## Al1 Sb1 Ti6 in No. 200, (312) face
r2SCAN results
surface energy σ: 1.82 J/m²

## B2 O6 Sc1 Tm1 in No. 148
HSE06 results
remark: 4f levels left out
calculated minimum direct band gap: 6.62 eV
calculated electronic band gap E_g with SOC included: 6.62 eV

## La3Te2S in P-3m1
LDA results
mass density: 6.71 g/cc
energy relative to competing phases: 20 meV atom⁻¹
density of states at the Fermi level: 0.67 per eV per atom

## Ag1 Fe4 in No. 69, (001) face
r2SCAN results
workfunction: 3.68 eV